Simulation summary

Formula	Space group	Case	Method	Atoms-in-molecules (AIM) charge of one oxygen atom 4.0 Å from the defect's center [e]	Atoms-in-molecules (AIM) charge of one oxygen atom 4.2 Å from the defect's center [e]	Atoms-in-molecules (AIM) charge of one oxygen atom 5.3 Å from the defect's center [e]
monoclinic zirconia	P2₁/c	Cl–F defect pair (Cl_O–F_O), q = +2, 3-fold coordinated O site, host O–Zr bond lengths 2.05–2.16 Å	r²SCAN	-1.33	-1.30	-1.33